Computed values

Q: What does r2SCAN meta-GGA give for LiMnCrF6 in P312?
A: The density is 3.80 g/cm^3, the decomposition energy (negative if stable) is -22 meV per atom and the cohesive energy per atom is 4.59 eV/atom.
Experimentally, LiMnCrF6 (trigonal, P321) has a density of 3.64 g/cm³ (pycnometry).

Q: What does r2SCAN meta-GGA give for CuRhF6 in R-3?
A: The density is 5.09 g/cm^3, the decomposition energy (negative if stable) is -58 meV per atom and the cohesive energy per atom is 3.61 eV/atom.

Q: What does r2SCAN meta-GGA give for TaNiPt in Pmma?
A: The density is 16.50 g/cm^3, the decomposition energy (negative if stable) is 14 meV per atom, the cohesive energy per atom is 6.67 eV/atom and the density of states at the Fermi level is 0.38 per eV per atom.

Q: What does r2SCAN meta-GGA give for Ti2OF5 in I4/mmm?
A: The density is 2.98 g/cm^3, the decomposition energy (negative if stable) is 1 meV per atom, the cohesive energy per atom is 5.68 eV/atom and the density of states at the Fermi level is 0.33 per eV per atom.

Q: What does DFT (PBEsol) give for La2O3 in Pnma?
A: The density is 7.02 g/cm^3.
In the lab, La2O3 (hexagonal, P-3m1) shows a density of 6.51 g/cm³ (X-ray).

Task: estimate the r2SCAN meta-GGA result for Ba2CaWO6 in Fm-3m.
Answer: density 6.65 g/cm^3, decomposition energy (negative if stable) -67 meV per atom and cohesive energy per atom 6.19 eV/atom

Q: What does r²SCAN+rVV10 give for KTlCrCl4 in P21?
A: The density is 3.82 g/cm^3 and the cohesive energy per atom is 3.38 eV/atom.

Q: What does r2SCAN meta-GGA give for Cs2TlRhF6 in Fm-3m?
A: The density is 5.81 g/cm^3, the decomposition energy (negative if stable) is -41 meV per atom and the cohesive energy per atom is 3.83 eV/atom.

Task: estimate the r2SCAN meta-GGA result for fluorite-type GdH2.
Answer: density 7.16 g/cm^3, decomposition energy (negative if stable) -23 meV per atom, cohesive energy per atom 3.64 eV/atom and density of states at the Fermi level 0.23 per eV per atom
As measured, GdH2 (Fm-3m) has a density of 7.08 g/cm³.

Task: estimate the r2SCAN meta-GGA result for BaPdGaGe2 in I4mm.
Answer: density 6.97 g/cm^3, cohesive energy per atom 3.94 eV/atom and density of states at the Fermi level 0.30 per eV per atom

Q: What does r2SCAN meta-GGA give for ordered Hg0.75Cd0.25Sb in P-1 (ISPIN = 1)?
A: The density is 8.35 g/cm^3, the cohesive energy per atom is 1.58 eV/atom and the density of states at the Fermi level is 0.03 per eV per atom.

Q: What does DFT (PBE) give for TiFeRh2 in Fm-3m?
A: The density is 9.08 g/cm^3, the decomposition energy (negative if stable) is 111 meV per atom, the cohesive energy per atom is 5.85 eV/atom and the density of states at the Fermi level is 1.59 per eV per atom.

Task: estimate the r2SCAN meta-GGA result for TlAsTeO6 in Imma.
Answer: density 7.10 g/cm^3, decomposition energy (negative if stable) 23 meV per atom and cohesive energy per atom 3.81 eV/atom

Q: What does r²SCAN+rVV10 give for CsRuTeO6 in Imma?
A: The density is 5.83 g/cm^3, the decomposition energy (negative if stable) is -22 meV per atom and the cohesive energy per atom is 4.39 eV/atom.

Task: estimate the r2SCAN meta-GGA result for Ag2SrSiS4 in I-42m.
Answer: density 4.34 g/cm^3, decomposition energy (negative if stable) -13 meV per atom and cohesive energy per atom 4.02 eV/atom
In experiments on it, the density is 4.379 g/cm³ (tetragonal, X-ray density).

Task: estimate the r²SCAN+D4 result for GeAs in P63mc.
Answer: density 5.13 g/cm^3 and decomposition energy (negative if stable) 111 meV per atom
As measured, GeAs (tetragonal high-pressure phase (distorted NaCl), quenched, I4mm) has a density of 6.1 g/cm³ (X-ray density).